Computed values

Q: What does MGGAC give for the neutral V(Au) defect (next to 3 Ge) in Ba4Au5Ge3 (space group Cm, No. 8) (periodic cell with 36 atoms)?
A: The density of states within about 0.4 eV of the Fermi energy is 0.359 states/eV per atom.